DFT results

Compound & Symmetry & System & Theory & Result \\
\hline
HfTiGe$_2$Si$_2$ & C2 & under uniaxial strain of +1.6% in the [001] direction & GGA-PBEsol & density of states within about 0.2 eV of the Fermi level 0.354 states/eV per atom \\
Hg$_2$O & Pn$\bar{3}$m & - & r²SCAN+rVV10 & density of states within about 0.2 eV of the Fermi level 0.278 states/eV per atom \\
V$_2$O$_5$ & I4/mmm & external pressure of 10 GPa & GGA-PBE & density of states within about 0.2 eV of the Fermi level 0.280 states/eV per atom \\
WTi$_3$Si$_4$ & Pm & under uniaxial strain of -0.5% in the [100] direction & GGA-PBEsol & density of states within about 0.2 eV of the Fermi level 0.568 states/eV per atom; energy relative to the unstrained cell 0.356 meV/atom; uniaxial stress, positive in tension -1.515 GPa \\